First-principles data

* Ni2Si (Pnma), Ge migration by the vacancy mechanism, on Ni's site, paired with a vacancy of Ni, axes b < a < c: r²SCAN Bader atomic charge of germanium in the transition-state configuration -0.10 e, magnetic moment of Ge at the transition state 0 μB, defect relaxation volume in the saddle-point configuration 6.0 Å^3, d_min(Ge-Ni) at the TS 2.28 Å, d_min(Ge-Si) at the TS 2.31 Å
* zinc-blende InP, point defect Tc(In), spin-polarized, total moment 1 μB at charge state +1 and 0 μB at charge state 0: HISS (remark: such values missed their lab check) relaxation energy in charge state +1, from the equilibrium geometry of charge state 0 0.11 eV, Huang–Rhys factor S for relaxation in charge state +1 from the geometry of charge state 0 5.2, effective phonon frequency ħΩ for charge state +1 in the +1/0 configuration coordinate diagram 19 meV, relaxation energy in charge state 0, from the equilibrium geometry of charge state +1 0.12 eV, Huang–Rhys factor S for relaxation in charge state 0 from the geometry of charge state +1 5.2, effective phonon frequency ħΩ for charge state 0 in the +1/0 configuration coordinate diagram 20 meV
* gaseous AsHMe2, name: dimethylarsine: binary-encounter-Bethe (BEB) theory on G0W0 levels//ωB97X-D3(BJ) (remark: this method missed its lab check) maximum total ionisation cross section by electron impact 11.2 Å²
* amorphous Ga-Zn oxide (Ga:Zn = 5:1), Ga atom (bonded to 4 O; 2.91 Å from the defect) at interstitial H (charge -1; as H on metal; nearest metals Zn at 1.7 Å, Ga at 1.7 Å, Zn at 2.5 Å, Ga at 2.9 Å and Ga at 3.1 Å): r²SCAN (remark: such values missed their lab check; a learned potential made the glass; usually not the lowest form at this charge) nuclear quadrupole coupling constant C_Q of ⁷¹Ga -18.5 MHz, EFG asymmetry parameter η 0.69
* a Ge dangling bond (backed by two Si and one Ge) near the interface of SiO2 on relaxed Si0.75Ge0.25(001), 0.9 Å into the Si0.75Ge0.25 from interface 1, total charge 0, reaction: Ge• + HCl → Ge-Cl + H: RPBE (remark: one path at one site in one model; an end point may not be fully relaxed; not checked against measurements) E(separated products) − E(separated reactants) 1.81 eV
* gaseous Co(iPr-amd), name: (N,N'-diisopropylacetamidinato)cobalt: binary-encounter-Bethe (BEB) theory on Hartree-Fock orbitals with an ωB97M-V threshold (remark: not checked against measurements; Hartree-Fock's electronic state differs from DFT's, so it's rougher) k_ion (Maxwellian electrons, k_BT = 2 eV) 2.1e-15 m³/s, k_ion (Maxwellian electrons, k_BT = 3 eV) 9.6e-15 m³/s
* a-In-Ga-O (cation ratio In:Ga = 1:2), Ga atom (bonded to 6 O at 1.92 to 2.16 Å), defect-free quenched configuration #8: HSE06 on r2SCAN geometries (remark: such values missed their lab check; a learned potential made the glass) nuclear quadrupole coupling constant C_Q of ⁷¹Ga 16.6 MHz
* insertion reaction Nb(CH3)3Cl2 + SiCl2 → Nb(SiCl2CH3)(CH3)2Cl2 in the gas phase: PW6B95-D3(BJ)//ωB97X-D3(BJ) (remark: the same calculation in ωB97M-V missed its lab check on transition metals' reaction enthalpies) ΔH of reaction at 298 K -179.9 kJ mol⁻¹
* planar-constrained hexagonal h-Zn0.67Mg0.33O doped with Ge on 4.17% of cation sites and charge-balanced by 4.17% cation vacancies, fully relaxed, single Zn28Mg16Ge2O48 SQS: LDA (remark: not checked against measurements) lattice constant a 3.403 Å, c-axis length 4.281 Å
* gas-phase reaction AlMe2(SiCl3) → AlMe2 + SiCl3: a collision-limit estimate on ωB97M-V//PBE0-D3(BJ) (remark: not checked against measurements) maximum possible log10 k∞ at 200 °C, k∞ in s⁻¹ -16.5, maximum possible log10 k∞ at 300 °C, k∞ in s⁻¹ -10.3, maximum possible log10 k∞ at 400 °C, k∞ in s⁻¹ -6.0
* fluorinated monoclinic HfO2(-111), with 18.3 F per nm², surface Hf atom (bonded to 3 F and 4 O, and to O of the adsorbate; 2.7 Å below the adsorbate-free surface's top heavy atom) beside adsorbed atomic O, coverage 0.76 per nm²: PBEsol ΔSCF on r2SCAN+rVV10 geometries (remark: its lab check passed, but had no case like this; the surface is metastable, as it has a lower form; a bond of the surface opens; less sure for a transition metal in a compound) Hf 4f7/2 chemical shift referenced to the substrate's own Hf 4f7/2 line 0.76 eV
* H2* → 2 H* on Al-terminated Al3Ta(110) at 8.6 Cl nm⁻² precoverage, periodic surface cell of 1.4 square nanometres: harmonic transition-state theory on r2SCAN+rVV10//rev-vdW-DF2 (remark: the same calculation in rev-vdW-DF2 missed its lab check on clean surfaces' barriers; the surface itself rearranges; the layer has a lower arrangement that the search missed; may include a further rebuilding of the surface; the saddle is mainly another motion than the bond's breaking) log10 k_f(200 °C) in s⁻¹ 2.8, log10 k_f(300 °C) in s⁻¹ 4.1, log10 k_f(400 °C) in s⁻¹ 5.1
* a single O adatom on Al(110): transition-state theory on RPBE with r2SCAN+rVV10's prefactor (remark: the same calculation in r2SCAN+rVV10 missed its lab check on barriers) single-path hopping rate in the most favorable direction at 25 °C 0.80 s⁻¹, single-path hopping rate in the most favorable direction at 100 °C 340 s⁻¹, single-path hopping rate in the most favorable direction at 250 °C 340000 s⁻¹, single-path hopping rate in the most favorable direction at 400 °C 1.5e+07 s⁻¹
* Cl loss from SiHCl3* to give SiHCl2* and Cl* on the Si-terminated (10-12) facet of TaSi2 already carrying 7.9 Br adatoms per nm², periodic surface cell of 1.53 square nanometres: harmonic transition-state theory on r2SCAN+rVV10//rev-vdW-DF2 (remark: the same calculation in rev-vdW-DF2 missed its lab check on clean surfaces' barriers; the layer has a lower arrangement that the search missed; the surface itself rearranges; the layer rearranges into a higher form than its reference, and a lower one may exist; may include a further rebuilding of the surface; only an estimate, as no saddle converged) base-10 logarithm of the reaction probability per incident gas molecule at 300 °C, if not blocked by the layer -25.4
* V2N (#162), point defect Sn(V): RPBE on r2SCAN geometries (remark: not checked against measurements) dissolution energy of Sn with elemental bulk Sn and V as reference states 4.22 eV
* amorphous In-Ga-Zn-O (In:Ga:Zn = 3:2:1), O atom (bonded to 1 In and 2 Ga at 1.81 to 2.10 Å), defect-free quenched configuration #3: r²SCAN (remark: such values missed their lab check; a learned potential made the glass) ¹⁷O quadrupolar coupling constant C_Q 5.49 MHz, EFG asymmetry parameter η 0.68
* hydroxylated (101) face of α-cristobalite SiO2 with 4.9 OH nm⁻² present as single silanols, band of the antisymmetric C-H stretch of CH3 bonded to N (the 3rd highest in wavenumber of 3 such; one mode per cell) at the reacting site after the step Hf-O-H* + SiH(NMe2)3 → Hf-O-SiH(NMe2)2* + HNMe2 (earlier: HfCl4 binds at O-H and loses Cl as HCl, then H2O replaces the grafted group's Cl with OH, releasing HCl (three times)), slab model with a cell area of 1.6 nm²: PBEsol (remark: not checked against measurements; the product may have lower forms; rough, from few k-points) integrated IR absorption intensity per cell, summed over both in-plane polarisations 49 km/mol
* reaction CO* → C* + O* on Si-terminated tetragonal WSi2(112) precovered with 9.6 CO per nm², periodic surface cell of 1.24 square nanometres: harmonic transition-state theory on optB88-vdW//rev-vdW-DF2 (remark: the same calculation in rev-vdW-DF2 missed its lab check on clean surfaces' barriers; the surface itself rearranges; an adsorbed state may be short-lived; the layer has a lower arrangement that the search missed; the search may have missed a lower arrangement of the layer; may include a further rebuilding of the surface; the layer is metastable) log10 k_f(200 °C) in s⁻¹ 3.3, log10 k_f(300 °C) in s⁻¹ 4.8, log10 k_f(400 °C) in s⁻¹ 5.9
* HfZrO4 (#7), (C(O)–V(O)) defect complex, polar orthorhombic phase, Hf and Zr in alternate (001) planes, charge -1, spin 1/2, on the O site with 1 Hf and 2 Zr at a mean 2.11 Å and the O site with 2 Hf and 2 Zr at a mean 2.19 Å, about C1 symmetry, nucleus: Hf with 6 O at 2.09 to 2.29 Å and 1 C at 2.15 Å, 6.35 Å from the atom with the most spin: HSE06 (remark: this charge is never the stable one; the isotropic part lacks core polarization) isotropic hyperfine coupling constant of ¹⁷⁷Hf 40.7 MHz, ¹⁷⁷Hf anisotropic hyperfine parameter b (A∥ = a + 2b) 1.44 MHz
* gas-phase reaction HfCpCl3 + B(OH)(OSiH3)2 → Hf(OB(OSiH3)2)Cl3 + CpH, second reactant: a molecular model of boron's hydroxyl; surface modeled: silica: ωB97M-V//ωB97X-D3(BJ) (remark: not checked against measurements; the new group bends back onto the metal, which a surface may not allow) ΔH of reaction at 298 K 18.2 kJ mol⁻¹, Gibbs free energy change for the reaction at 100 °C and 1 bar 20.2 kJ mol⁻¹, Gibbs free energy change for the reaction at 200 °C and 1 bar 21.6 kJ mol⁻¹, Gibbs free energy change for the reaction at 300 °C and 1 bar 23.2 kJ mol⁻¹, Gibbs free energy change for the reaction at 400 °C and 1 bar 25.0 kJ mol⁻¹
* β-Si3N4, (Ti(Si)–V(N)) defect complex, N site type: 3 × Si at mean 1.73 Å, spin polarization 0 μB at q = +3 and 1 μB at q = +2, metastable minimum used for q = +2: HISS (remark: it has rearranged away from the named sites; one charge is never the lowest (negative U); such values missed their lab check) emission linewidth at 0 K for electron capture by the +3 charge state 0.58 eV
* aqueous conversion of [Te(PO4)(OH)5]²⁻ (octahedral, singlet, ligand bound by 1 phosphoryl O) to [TeO(HPO4)(OH)4]²⁻ (octahedral, singlet, ligand bound by 1 phosphoryl O, protonated at phosphoryl O), balanced by liquid water; ligand, in any protonation state: phosphate: LC-ωPBE-D3(BJ)/SMD//B3LYP-D4 with no outer waters (remark: not checked against measurements) standard Gibbs free energy change at 25 °C -5.6 kJ mol⁻¹
* W (#229), ledge along [-111] on the (211)-oriented surface, no reconstruction, monolayer-high: PBEsol (remark: not checked against measurements; not converged with the slab's thickness or the k-mesh; not resolved from the numerical error) step-step repulsion strength A (energy per length A/w² at step spacing w) -451 meV Å
* gaseous SnH2Cl2, name: dichlorodihydridotin: binary-encounter-Bethe (BEB) theory on G0W0 levels//ωB97X-D3(BJ) (remark: not checked against measurements) E(σ_max) for electron-impact ionization 64 eV
* third transition state in the aqueous cleavage of the Si-Si bond of SiH(OH)-SiH2 in the ring SiH(OH)(SiH2)5 (a cluster model of amorphous silicon) by OH⁻, 3 further explicit waters, etchant at 1 mol/L, associative path; at this point: H transfer: ωB97M-V/SMD//B3LYP-D4 intrinsic atomic orbital partial charge on the central silicon atom 1.24 e, IAO-derived partial atomic charge on the Si being displaced -0.08 e
* interstitial O near the interface of amorphous ZrO2 on amorphous Al2O3, 5.3 Å into the amorphous ZrO2 from interface 1, bonded to 3 Zr at charge +2, bonded to 3 Zr at charge -2, Fermi level at the VBM of amorphous ZrO2, against O2 molecules: HSE06 (remark: one site in one model; not converged with the cell's size; its depth differs with its charge; not checked against measurements) formation energy, charge state -2 4.37 eV
* fourth transition state in the aqueous cleavage of the Si-Ge bond of SiH-Ge at a corner of a ten-atom cage cut from silicon and capped with H, as on a (111) face, with Si elsewhere (a cluster model of SiGe) by F⁻, 3 further explicit waters, etchant at 1 mol/L, associative path; at this point: H transfer: B3LYP-D4/C-PCM interatomic distance r(Si-Ge) for the bond to the departing group 4.302 Å, imag. freq. (abs. value) 1344 cm^-1
* Ti(CH3)Cl3* + H* -> Ti(CH3)Cl2* + HCl* step on the Al-terminated Al3Ti(110) slab: harmonic transition-state theory on rev-vdW-DF2 (remark: this method missed its lab check on barriers; DFT didn't follow the whole path) log10(k_f/s⁻¹) at 200 °C, per site at unit coverages -6.1, log10(k_f/s⁻¹) at 300 °C, per site at unit coverages -2.5, log10(k_f/s⁻¹) at 400 °C, per site at unit coverages 0.0, log10 of the reverse rate coefficient in s⁻¹ per surface site at 300 °C, for unit coverages of the reacting species 10.1
* CaF2 (#225), point defect Nb(Ca): r²SCAN (remark: the spin is unsure) unpaired-electron count n_unp at a net charge of +3 0.0, unpaired-electron count n_unp at a net charge of +2 1, unpaired-electron count n_unp at a net charge of +1 2, unpaired-electron count n_unp at a net charge of 0 1, unpaired-electron count n_unp at a net charge of -1 0.0, Nb local moment for q = +2 (PAW sphere) 0.82 μB
* a-InGaZnO4, O atom (of those within 4 Å) whose 1s level changes most at an O vacancy (charge +2): r2SCAN with half a core hole (remark: such values missed their lab check; a learned potential made the glass; some sites include a lasting rearrangement of the glass) center of gravity of the O K-edge absorption between 528 and 548 eV, averaged over the 5 sites with 2 In and 1 Ga nearest neighbors (1 eV broadening, calibrated against the experimental ZnO peak) 538.51 eV, site-averaged O K-edge XANES centroid for O coordinated by 3 In (3 sites, range 528–548 eV, broadening 1 eV, aligned to the experimental ZnO peak) 538.25 eV
* amorphous In-Ga-Zn-O (In:Ga:Zn = 1:3:2), Ga atom (with a share of the trapped electrons; neighbours O at 1.84, 1.89 and 1.91 Å; nearest metal In at 2.70 Å; 1.37 Å from the defect) at an O vacancy with one H 3.8 Å away (charge -1; as H on metal; the missing O was bonded to 3 Ga; the metals nearest to the vacant site are Ga at 1.4 Å, In at 2.1 Å, Zn at 2.4 Å, Ga at 3.3 Å and Ga at 3.4 Å): LAK on r2SCAN geometries (remark: such values missed their lab check; a learned potential made the glass; metals trap two of the electrons, and in HSE06 such forms are almost never as stable as charge +1) nuclear quadrupole coupling constant C_Q of ⁷¹Ga 15.1 MHz, EFG asymmetry parameter η 0.69
* bare wurtzite ZnO(10-10), ordered monolayer of the sulfonic acid C6H6O3S (R-SO3H → RSO3* + H*, R = phenyl, H* on a surface anion), 2.98 molecules per nm², 1 per cell: rev-vdW-DF2 (remark: this kind of calculation missed its lab check) monolayer height, measured from the uncoated surface's highest atom to the molecules' highest atom with H omitted 5.8 Å